Calculated properties

r2SCAN+rVV10 predicts that a 2-atom Rh cluster on α-cristobalite SiO2(101) with 4.9 F per nm² (remark: this method missed its lab check; reactions weren't searched for, so a lower one may exist) has an energy of the surface-bond-breaking configuration relative to the lowest-energy intact configuration of -0.66 eV. r2SCAN+rVV10 predicts that a 3-atom Sn cluster on Si(111), with one H on each top Si atom (remark: this method missed its lab check; reactions weren't searched for, so a lower one may exist) has an energy of the surface-bond-breaking configuration relative to the lowest-energy intact configuration of -1.02 eV. r2SCAN+rVV10 gives a 2-atom Ni cluster on TiN(111), with a full layer of NH in the places of the next N (remark: an idealized termination; this method missed its lab check; reactions weren't searched for, so a lower one may exist) an energy of the surface-bond-breaking configuration relative to the lowest-energy intact configuration of -1.44 eV. r2SCAN+rVV10 gives a 4-atom Cu cluster on Ru(0001), with a full layer of H in fcc hollows (remark: this method missed its lab check; reactions weren't searched for, so a lower one may exist) an energy of the surface-bond-breaking configuration relative to the lowest-energy intact configuration of -0.39 eV.